compound	space group	theory	mean atomic volume [Å^3/atom]
Zr3VP4	P3m1	r2SCAN	17